Calculated properties

Task: estimate the r²SCAN+rVV10 on rescaled rev-vdW-DF2 geometries result for iridium replacing one titanium atom 0.6 Å below the C54 TiSi2(131) surface terminated by silicon and titanium (lattice parameters a < b < c) (remark: the same calculation in rev-vdW-DF2 missed its lab check on pure metals).
Answer: substitution energy (Ir taken from solid Ir, Ti returned to solid Ti) -0.27 eV and segregation energy (from the like site 4.6 Å deep, negative if this site is favored) -0.74 eV

Q: What does RPBE on rescaled rev-vdW-DF2 geometries give for a single sulfur atom in place of Si in the top plane of the Mo/Si-terminated tetragonal MoSi2 (110) surface (S displaced from the lattice site after relaxation) (remark: the same calculation in rev-vdW-DF2 missed its lab check on pure metals)?
A: The substitution energy (S taken from gaseous H2S minus H2, Si returned to solid Si) is -0.54 eV and the segregation energy (from the like site 4.5 Å deep, negative if this site is favored) is -2.25 eV.